Relaxed structures from a DFT study of S on Sb's site at the Ga core of the 90° Shockley partial in GaSb (F-43m)

They can include metastable forms and reference structures, such as a clean host or a free molecule. Learned potentials proposed many of the starting structures, and made any amorphous part.

The defect in the dipole's cell (Ga288SSb287, charge -1), relaxed in r2SCAN:
576
Lattice="21.2393 -21.3152 0.0118 23.7565 21.3152 -0.032 0 0 17.3492" pbc="T T T"
Sb 22.123 -18.205 0.017
Ga 24.597 -17.306 0.017
Sb 16.969 -14.645 0.011
Sb 24.487 -14.649 0.012
Ga 19.477 -13.751 0.016
Ga 26.95 -13.712 0.007
Sb 11.88 -11.101 0.019
Sb 19.442 -11.085 0.012
Sb 26.918 -11.072 0.004
Ga 21.952 -10.204 0.011
Sb 29.425 -7.559 -0.001
Sb 21.988 -7.543 0.013
Ga 24.497 -6.65 0.011
Ga 31.92 -6.706 0.015
Ga 9.301 -6.628 0.017
Ga 16.978 -6.644 0.003
Sb 31.96 -4.063 0.012
Sb 9.206 -3.962 0.021
Sb 17.109 -3.978 0.002
Sb 24.622 -3.991 0.014
Ga 4.147 -3.107 0.019
Ga 19.665 -3.109 0.011
Ga 27.14 -3.096 0.012
Sb 20.023 -0.463 0.014
Ga 22.545 0.446 0.015
Ga 1.241 0.452 0.042
Sb 38.341 3.044 -0.001
Sb 22.844 3.097 0.01
S 15.487 3.286 0.017
Ga 33.079 3.908 0.034
Ga 17.827 4.025 0.018
Ga 25.379 4.003 0.013
Ga 40.833 4.005 -0.01
Sb 33.096 6.602 0.004
Sb 18.017 6.666 0.01
Sb 25.5 6.661 0.006
Ga 20.529 7.536 0.002
Ga 28.028 7.538 0.01
Ga 35.629 7.516 -0.01
Sb 13.124 10.203 -0.014
Sb 20.554 10.192 -0.001
Sb 28.062 10.204 0.001
Ga 15.618 11.04 0.003
Ga 23.047 11.096 -0.006
Ga 30.58 11.091 0.008
Sb 15.594 13.664 0.022
Sb 23.016 13.754 -0.012
Sb 30.553 13.762 -0.006
Ga 25.509 14.651 -0.012
Sb 25.408 17.309 -0.019
Ga 20.406 18.189 -0.027
Ga 34.459 -3.273 0.115
Sb 3.782 -0.449 0.106
Ga 8.617 0.431 0.088
Ga 14.914 0.817 0.321
Sb 34.967 -0.692 0.5
Ga 12.624 0.735 1.341
Sb 13.224 -3.867 2.002
Sb 37.542 -0.64 1.989
Sb 11.896 3.209 1.993
Sb 30.624 -11.084 2.15
Ga 13.17 -6.559 2.096
Ga 38.017 -3.236 2.145
Ga 15.841 -3.02 2.123
Ga 42.52 0.464 2.147
Ga 21.597 4.005 2.149
Ga 7.031 4.062 2.13
Ga 14.344 4.117 2.059
Sb 14.385 6.738 2.132
Ga 9.407 7.607 2.103
Sb 21.654 17.291 2.143
Ga 24.121 18.196 2.146
Sb 18.384 -18.198 2.181
Ga 20.872 -17.293 2.186
Sb 20.751 -14.638 2.181
Sb 28.186 -14.615 2.159
Ga 15.656 -13.796 2.181
Ga 23.243 -13.75 2.179
Sb 15.652 -11.106 2.173
Sb 23.204 -11.094 2.176
Ga 33.122 -10.268 2.168
Ga 10.621 -10.17 2.192
Ga 18.174 -10.203 2.184
Ga 25.693 -10.191 2.178
Sb 33.11 -7.646 2.176
Sb 10.631 -7.47 2.18
Sb 18.213 -7.526 2.19
Sb 25.725 -7.54 2.178
Ga 35.601 -6.844 2.222
Ga 20.745 -6.654 2.185
Ga 28.221 -6.65 2.171
Sb 5.454 -3.971 2.197
Sb 20.875 -3.991 2.194
Sb 28.334 -3.997 2.181
Ga 23.409 -3.092 2.185
Ga 30.842 -3.129 2.202
Ga 7.959 -3.025 2.233
Sb 31.152 -0.474 2.189
Sb 16.395 -0.385 2.202
Sb 23.76 -0.445 2.182
Ga 18.897 0.433 2.204
Ga 26.336 0.446 2.156
Sb 34.299 3.026 2.243
Sb 4.599 3.102 2.176
Sb 19.076 3.09 2.161
Sb 26.64 3.1 2.168
Ga 29.222 3.947 2.184
Ga 36.94 3.857 2.159
Sb 29.299 6.628 2.169
Sb 36.888 6.568 2.154
Sb 21.753 6.656 2.171
Ga 31.844 7.494 2.196
Ga 16.86 7.59 2.186
Ga 24.261 7.558 2.17
Sb 16.856 10.212 2.183
Sb 24.299 10.217 2.165
Sb 31.867 10.192 2.173
Ga 19.334 11.099 2.167
Ga 26.808 11.112 2.165
Sb 19.29 13.742 2.158
Sb 26.784 13.775 2.16
Ga 21.764 14.641 2.156
Ga 29.293 14.678 2.166
Sb 23.785 20.855 2.161
Sb 35.605 -4.236 2.267
Ga 5.088 0.458 2.257
Sb 7.68 -0.36 2.419
Ga 33.659 0.44 2.45
Sb 12.682 -0.363 3.853
Ga 12.073 -2.967 4.215
Ga 38.705 0.438 4.201
Sb 15.454 3.088 4.249
Ga 10.697 4.134 4.235
Sb 16.971 -14.654 4.345
Sb 24.483 -14.649 4.349
Ga 19.479 -13.758 4.348
Ga 26.959 -13.753 4.343
Sb 19.448 -11.094 4.346
Sb 26.912 -11.107 4.342
Ga 14.39 -10.163 4.33
Ga 21.957 -10.209 4.346
Ga 29.392 -10.223 4.327
Sb 21.996 -7.55 4.346
Sb 29.395 -7.591 4.341
Sb 14.408 -7.466 4.304
Ga 31.887 -6.776 4.341
Ga 16.948 -6.591 4.346
Ga 24.5 -6.647 4.346
Sb 39.216 -4.063 4.344
Sb 24.63 -3.993 4.347
Sb 41.274 -0.462 4.274
Ga 1.25 0.459 4.338
Sb 22.829 3.105 4.321
Sb 38.316 3.086 4.322
Sb 8.234 3.227 4.317
Ga 25.375 3.998 4.327
Ga 40.834 3.998 4.313
Sb 18.04 6.643 4.345
Sb 25.511 6.664 4.331
Sb 10.657 6.753 4.252
Ga 20.528 7.541 4.341
Ga 35.626 7.5 4.332
Ga 13.143 7.569 4.321
Ga 28.04 7.553 4.329
Sb 13.132 10.199 4.325
Sb 20.56 10.191 4.332
Sb 28.086 10.229 4.326
Ga 23.048 11.096 4.335
Ga 30.611 11.137 4.332
Sb 23.011 13.751 4.326
Sb 30.619 13.828 4.326
Ga 18.051 14.608 4.335
Ga 25.501 14.643 4.325
Sb 25.387 17.298 4.318
Ga 20.414 18.201 4.311
Sb 22.13 -18.201 4.355
Ga 24.604 -17.299 4.357
Sb 11.88 -11.112 4.353
Ga 9.386 -6.503 4.357
Sb 31.928 -4.16 4.363
Sb 17.032 -3.909 4.352
Sb 9.411 -3.789 4.358
Ga 34.397 -3.3 4.413
Ga 4.114 -3.116 4.353
Ga 19.614 -3.085 4.35
Ga 27.142 -3.093 4.354
Sb 3.762 -0.456 4.358
Sb 27.479 -0.45 4.362
Sb 19.975 -0.44 4.426
Ga 15.167 0.42 4.384
Ga 30.031 0.374 4.443
Ga 22.522 0.452 4.361
Sb 30.442 3.037 4.379
Ga 33.053 3.876 4.436
Ga 17.928 3.993 4.353
Sb 33.093 6.579 4.391
Ga 15.622 11.045 4.362
Sb 15.6 13.666 4.382
Sb 34.066 -0.729 4.746
Ga 8.794 0.655 4.691
Ga 11.077 0.652 5.686
Sb 37.722 -0.494 6.442
Ga 42.516 0.454 6.449
Sb 11.826 3.138 6.377
Ga 14.302 4.013 6.447
Ga 9.429 7.59 6.447
Sb 18.365 -18.204 6.52
Ga 20.86 -17.305 6.525
Sb 20.742 -14.645 6.523
Sb 28.194 -14.61 6.522
Ga 15.694 -13.753 6.51
Ga 23.238 -13.759 6.521
Sb 15.668 -11.078 6.495
Sb 23.196 -11.101 6.519
Sb 30.636 -11.093 6.487
Ga 33.129 -10.254 6.506
Ga 10.62 -10.175 6.521
Ga 18.186 -10.19 6.507
Ga 25.687 -10.199 6.51
Sb 33.115 -7.627 6.517
Sb 10.63 -7.475 6.522
Sb 18.22 -7.524 6.499
Sb 25.714 -7.548 6.518
Ga 20.748 -6.656 6.509
Ga 28.209 -6.66 6.512
Ga 13.162 -6.551 6.489
Sb 5.431 -4.004 6.509
Sb 20.871 -3.999 6.504
Sb 28.312 -4.016 6.526
Sb 13.209 -3.854 6.476
Ga 37.97 -3.155 6.498
Ga 23.4 -3.098 6.507
Ga 30.791 -3.098 6.496
Ga 7.924 -3.049 6.508
Sb 31.409 -0.539 6.508
Sb 23.73 -0.45 6.514
Ga 26.241 0.463 6.504
Sb 4.612 3.118 6.51
Sb 19.124 3.087 6.518
Sb 26.604 3.111 6.505
Ga 21.634 3.988 6.505
Ga 29.171 3.995 6.511
Ga 37.016 3.967 6.519
Ga 7.061 4.071 6.516
Sb 21.759 6.649 6.506
Sb 36.942 6.641 6.499
Sb 14.339 6.655 6.484
Sb 29.275 6.661 6.508
Ga 16.823 7.534 6.513
Ga 24.265 7.546 6.502
Ga 31.817 7.53 6.528
Sb 16.848 10.171 6.525
Sb 24.302 10.206 6.498
Sb 31.858 10.216 6.509
Ga 19.329 11.071 6.501
Ga 26.809 11.095 6.497
Sb 19.297 13.715 6.492
Sb 26.776 13.757 6.49
Ga 21.764 14.647 6.494
Ga 29.281 14.651 6.489
Sb 21.662 17.303 6.485
Ga 24.133 18.209 6.49
Sb 23.824 20.872 6.487
Ga 35.6 -6.786 6.559
Sb 35.574 -4.164 6.593
Ga 15.802 -3.004 6.558
Sb 7.342 -0.432 6.616
Ga 18.668 0.448 6.588
Ga 4.863 0.455 6.562
Sb 34.497 3.025 6.597
Sb 16.067 -0.345 6.739
Ga 35.244 0.441 6.769
Sb 11.077 -0.413 8.197
Ga 29.937 0.394 8.51
Sb 14.437 -7.516 8.637
Sb 39.209 -4.089 8.647
Ga 11.707 -3.007 8.551
Sb 41.39 -0.466 8.648
Ga 38.899 0.422 8.593
Ga 10.691 4.093 8.566
Sb 10.651 6.717 8.611
Ga 13.133 7.561 8.649
Sb 22.137 -18.203 8.694
Ga 24.615 -17.305 8.693
Sb 16.969 -14.64 8.686
Sb 24.494 -14.65 8.688
Ga 19.476 -13.745 8.691
Ga 26.96 -13.718 8.682
Sb 11.873 -11.108 8.694
Sb 19.435 -11.08 8.687
Sb 26.923 -11.078 8.679
Ga 14.395 -10.199 8.666
Ga 21.946 -10.204 8.685
Ga 29.413 -10.206 8.659
Sb 29.425 -7.567 8.675
Sb 21.973 -7.546 8.688
Ga 24.479 -6.654 8.683
Ga 31.92 -6.72 8.689
Ga 9.302 -6.624 8.691
Ga 16.974 -6.645 8.677
Sb 31.943 -4.079 8.676
Sb 9.211 -3.958 8.693
Sb 17.096 -3.983 8.674
Sb 24.589 -3.999 8.688
Ga 4.154 -3.101 8.694
Ga 19.649 -3.111 8.681
Ga 27.093 -3.092 8.674
Sb 20.003 -0.464 8.679
Sb 27.391 -0.451 8.682
Ga 1.258 0.454 8.722
Ga 22.516 0.453 8.669
Sb 30.411 3.046 8.667
Sb 8.277 3.109 8.663
Sb 22.849 3.101 8.681
Sb 38.345 3.053 8.672
Sb 15.516 3.237 8.678
Ga 33.024 3.862 8.711
Ga 25.378 4.002 8.679
Ga 40.837 4.013 8.665
Ga 17.993 4.059 8.68
Sb 33.083 6.571 8.681
Sb 18.071 6.689 8.68
Sb 25.5 6.662 8.678
Ga 28.024 7.545 8.681
Ga 35.612 7.504 8.663
Ga 20.555 7.571 8.674
Sb 13.13 10.185 8.654
Sb 20.578 10.216 8.673
Sb 28.062 10.209 8.674
Ga 15.613 11.054 8.69
Ga 23.066 11.111 8.667
Ga 30.581 11.092 8.681
Sb 15.586 13.685 8.718
Sb 23.027 13.765 8.661
Sb 30.555 13.763 8.667
Ga 18.054 14.589 8.654
Ga 25.519 14.657 8.662
Sb 25.417 17.314 8.655
Ga 20.406 18.185 8.655
Ga 34.432 -3.276 8.798
Sb 3.795 -0.444 8.785
Ga 8.608 0.431 8.754
Ga 14.945 0.679 9.012
Sb 34.863 -0.685 9.195
Ga 12.661 0.657 10.012
Sb 37.526 -0.62 10.592
Sb 13.222 -3.863 10.677
Sb 11.885 3.147 10.705
Sb 28.197 -14.621 10.835
Sb 15.643 -11.11 10.846
Sb 23.199 -11.098 10.848
Sb 30.633 -11.099 10.825
Ga 33.137 -10.298 10.843
Ga 25.689 -10.198 10.848
Sb 33.121 -7.673 10.841
Sb 25.712 -7.548 10.847
Ga 28.206 -6.662 10.837
Ga 13.168 -6.553 10.769
Sb 28.295 -4.011 10.836
Ga 37.997 -3.216 10.818
Ga 30.793 -3.14 10.845
Ga 15.848 -3.045 10.822
Sb 31.002 -0.479 10.766
Ga 26.18 0.464 10.836
Ga 42.536 0.47 10.823
Sb 19.147 3.095 10.846
Ga 36.921 3.839 10.831
Ga 29.184 3.969 10.848
Ga 7.056 4.057 10.813
Ga 14.286 4.151 10.832
Sb 29.283 6.643 10.85
Sb 36.874 6.555 10.826
Sb 21.764 6.657 10.844
Sb 14.36 6.756 10.845
Ga 9.424 7.59 10.779
Ga 16.853 7.567 10.846
Ga 24.265 7.561 10.845
Sb 24.306 10.221 10.84
Sb 31.865 10.19 10.846
Ga 19.335 11.095 10.841
Ga 26.812 11.116 10.84
Sb 19.293 13.739 10.835
Sb 26.789 13.779 10.835
Ga 21.768 14.638 10.831
Ga 29.297 14.681 10.84
Sb 21.661 17.289 10.819
Ga 24.128 18.195 10.821
Sb 23.797 20.855 10.839
Sb 18.39 -18.194 10.853
Ga 20.878 -17.292 10.858
Sb 20.751 -14.638 10.853
Ga 15.645 -13.803 10.854
Ga 23.244 -13.753 10.852
Ga 10.618 -10.17 10.865
Ga 18.164 -10.203 10.861
Sb 10.631 -7.47 10.854
Sb 18.198 -7.525 10.872
Ga 35.589 -6.801 10.922
Ga 20.729 -6.659 10.86
Sb 5.461 -3.968 10.871
Sb 20.847 -3.997 10.872
Ga 23.374 -3.096 10.858
Ga 7.967 -3.022 10.908
Sb 16.411 -0.429 10.91
Sb 23.653 -0.442 10.875
Ga 18.902 0.441 10.882
Ga 5.101 0.46 10.937
Sb 34.264 2.984 10.925
Sb 4.617 3.104 10.857
Sb 26.6 3.105 10.858
Ga 21.642 4.002 10.853
Ga 31.835 7.49 10.864
Sb 16.86 10.195 10.852
Sb 35.564 -4.176 10.982
Sb 7.693 -0.357 11.097
Ga 33.474 0.417 11.149
Sb 12.673 -0.385 12.546
Ga 38.682 0.43 12.841
Ga 12.074 -2.98 12.901
Sb 41.26 -0.464 12.927
Ga 29.87 0.421 12.946
Ga 10.723 4.101 12.922
Sb 10.662 6.728 12.938
Sb 22.131 -18.202 13.028
Ga 24.606 -17.303 13.03
Sb 16.966 -14.656 13.016
Sb 24.482 -14.654 13.022
Ga 19.476 -13.761 13.02
Ga 26.958 -13.762 13.015
Sb 11.877 -11.115 13.027
Sb 19.442 -11.098 13.019
Sb 26.906 -11.118 13.013
Ga 14.387 -10.164 13.005
Ga 21.951 -10.215 13.018
Ga 29.386 -10.243 12.993
Sb 21.985 -7.556 13.018
Sb 29.378 -7.615 13.004
Sb 14.404 -7.466 12.98
Ga 31.879 -6.842 12.999
Ga 24.489 -6.656 13.015
Ga 16.943 -6.591 13.042
Ga 9.386 -6.505 13.032
Sb 31.872 -4.23 12.988
Sb 39.21 -4.055 13.008
Sb 24.605 -4.001 13.015
Sb 9.412 -3.793 13.036
Ga 4.119 -3.116 13.027
Ga 19.606 -3.089 13.04
Ga 27.111 -3.105 13.007
Sb 3.77 -0.456 13.036
Sb 27.366 -0.451 13.005
Ga 1.256 0.459 13.016
Sb 30.419 3.049 13.035
Sb 15.448 3.09 13
Sb 22.817 3.107 13.046
Sb 38.317 3.079 12.983
Sb 8.244 3.232 13.022
Ga 17.927 3.985 13.001
Ga 25.36 4.008 13.027
Ga 40.834 3.997 12.979
Sb 18.039 6.635 13.011
Sb 25.505 6.672 13.015
Ga 20.527 7.537 13.009
Ga 35.622 7.496 13.005
Ga 13.139 7.567 13.024
Ga 28.033 7.564 13.011
Sb 13.131 10.196 13.028
Sb 20.562 10.188 13.005
Sb 28.083 10.237 13.008
Ga 15.622 11.038 13.024
Ga 23.05 11.093 13.008
Ga 30.61 11.139 13.005
Sb 23.014 13.749 13.002
Sb 30.619 13.829 13.001
Ga 18.053 14.613 13.007
Ga 25.503 14.642 13.001
Sb 25.392 17.298 12.993
Ga 20.412 18.2 12.98
Sb 17.023 -3.908 13.063
Ga 34.291 -3.297 13.146
Sb 19.956 -0.442 13.121
Ga 15.157 0.42 13.06
Ga 22.491 0.456 13.076
Ga 33.048 3.878 13.108
Sb 33.085 6.58 13.062
Sb 15.605 13.661 13.05
Ga 8.797 0.66 13.377
Sb 33.793 -0.7 13.601
Ga 11.079 0.633 14.377
Sb 31.193 -0.664 14.957
Ga 30.758 -3.263 15.149
Sb 37.691 -0.484 15.087
Ga 42.492 0.451 15.114
Sb 11.855 3.114 15.101
Ga 9.421 7.592 15.113
Sb 18.359 -18.207 15.189
Ga 20.855 -17.308 15.195
Sb 20.737 -14.65 15.194
Sb 28.187 -14.608 15.2
Ga 15.698 -13.751 15.185
Ga 23.233 -13.765 15.193
Sb 15.671 -11.077 15.169
Sb 23.189 -11.108 15.19
Sb 30.63 -11.092 15.16
Ga 10.621 -10.175 15.195
Ga 18.19 -10.196 15.185
Ga 25.679 -10.213 15.18
Ga 33.119 -10.244 15.19
Sb 25.7 -7.564 15.186
Sb 33.111 -7.622 15.195
Sb 10.631 -7.476 15.197
Sb 18.226 -7.53 15.181
Ga 35.6 -6.798 15.22
Ga 20.753 -6.658 15.187
Ga 28.195 -6.698 15.178
Ga 13.165 -6.557 15.17
Sb 28.261 -4.055 15.182
Sb 5.43 -4.007 15.185
Sb 20.88 -4.001 15.185
Sb 13.206 -3.861 15.163
Ga 7.923 -3.055 15.183
Ga 23.41 -3.101 15.19
Ga 37.959 -3.148 15.157
Sb 23.747 -0.453 15.208
Ga 4.868 0.453 15.243
Ga 26.259 0.469 15.2
Sb 4.6 3.115 15.189
Sb 19.041 3.088 15.215
Sb 26.607 3.116 15.191
Ga 14.341 3.992 15.224
Ga 21.581 3.994 15.219
Ga 29.169 3.994 15.18
Ga 37.033 3.971 15.189
Ga 7.043 4.073 15.2
Sb 14.352 6.643 15.204
Sb 21.746 6.649 15.184
Sb 36.947 6.646 15.171
Sb 29.278 6.662 15.183
Ga 16.829 7.536 15.174
Ga 24.257 7.546 15.184
Ga 31.817 7.538 15.2
Sb 16.849 10.167 15.188
Sb 24.296 10.205 15.178
Sb 31.857 10.221 15.182
Ga 19.329 11.069 15.172
Ga 26.804 11.095 15.177
Sb 19.297 13.715 15.164
Sb 26.774 13.757 15.169
Ga 21.764 14.645 15.167
Ga 29.28 14.649 15.164
Sb 21.661 17.302 15.155
Ga 24.131 18.207 15.16
Sb 23.807 20.87 15.153
Sb 35.568 -4.174 15.258
Ga 15.787 -2.978 15.27
Sb 7.35 -0.436 15.299
Ga 18.67 0.445 15.28
Sb 34.511 3.045 15.264
Sb 16.064 -0.288 15.43
Ga 35.216 0.455 15.476
Sb 11.092 -0.422 16.886
Ga 11.704 -3.021 17.239
Ga 10.662 4.122 17.224
Ga 14.403 -10.198 17.343
Ga 29.408 -10.199 17.331
Sb 14.442 -7.518 17.315
Sb 39.208 -4.083 17.306
Sb 27.561 -0.456 17.299
Sb 41.367 -0.464 17.316
Ga 30.159 0.431 17.279
Ga 38.853 0.395 17.289
Sb 8.265 3.108 17.341
Sb 30.473 3.083 17.319
Sb 10.639 6.74 17.283
Ga 13.121 7.583 17.332
Ga 18.053 14.593 17.323
